DFT results

Within HISS, an O vacancy next to 2 substitutional N on 2 neighboring O sites, near the interface of amorphous HfO2 on amorphous In2O3 (at a depth of 0.0 Å in amorphous HfO2 from interface 1) (remark: one site in one model; involves a charge at which two N have bonded as N2 or its anion; the defect moves or rebonds away from this site; includes a wider rearrangement of the stack; an unsure charge correction; its depth differs with its charge; the same calculation in HSE06 missed its lab check) is found to have a thermodynamic transition level ε(+6/+5) relative to the valence band maximum of amorphous In2O3 of 2.02 eV and a thermodynamic transition level ε(+5/+3) relative to the valence band maximum of amorphous In2O3 of 2.67 eV.